First-principles data

[PBE0-D3(BJ)//ωB97X-D3(BJ)] the gas-phase dissociative ionization e⁻ + Fe(C4H6) → Fe⁺ + 1,3-C4H6 + 2 e⁻, ligand: butadiene (remark: not checked against measurements; a ground state's spin is unsure): thermochemical reaction threshold ΔE(0 K) = 8.84 eV
[PBE0-D3(BJ)//ωB97X-D3(BJ)] gas-phase ion-pair formation e⁻ + As(tBu)Cl2 → As(tBu)Cl⁺ + Cl⁻ + e⁻ (remark: not checked against measurements): thermochemical reaction threshold ΔE(0 K) = 7.60 eV
[B2GP-PLYP-D3(BJ)//ωB97X-D3(BJ)] the gas-phase ion-pair formation e⁻ + NbBr5 → NbBr4⁺ + Br⁻ + e⁻ (remark: not checked against measurements): thermochemical reaction threshold ΔE(0 K) = 6.38 eV
[CCSD(T)//ωB97X-D3(BJ)] the gas-phase dissociative ionization e⁻ + Mo(NtBu) → Mo + NtBu⁺ (rearranged) + 2 e⁻ (remark: not checked against measurements; some of this molecule's thresholds have a large triples correction; a ground state's spin is unsure; spin-contaminated): thermochemical reaction threshold ΔE(0 K) = 9.90 eV
[B2GP-PLYP-D3(BJ)//ωB97X-D3(BJ)] I⁻ production by DEA to gas-phase CCl₂BrI with CCl₂Br as the neutral fragment (remark: not checked against measurements): thermochemical reaction threshold ΔE(0 K) = -1.28 eV
[PBE0-D3(BJ)//ωB97X-D3(BJ)] the gas-phase dissociative ionization e⁻ + NbF5(C2H4) → NbF5⁺ + C2H4 + 2 e⁻ (remark: not checked against measurements): thermochemical reaction threshold ΔE(0 K) = 13.46 eV
[PBE0-D3(BJ)//ωB97X-D3(BJ)] dipolar dissociation (DD) channel e⁻ + HfOCl → O⁻ + [HfCl]⁺ + e⁻ (gas phase) (remark: not checked against measurements): thermochemical reaction threshold ΔE(0 K) = 13.09 eV
[B2GP-PLYP-D3(BJ)//ωB97X-D3(BJ)] the gas-phase dissociative ionization e⁻ + GaCl → Ga⁺ + Cl + 2 e⁻ (remark: not checked against measurements): thermochemical reaction threshold ΔE(0 K) = 10.69 eV